First-principles data

Calculations on a 2D sheet of WMo2ReTe8 with PBE yield a vacuum work function of 4.1 eV.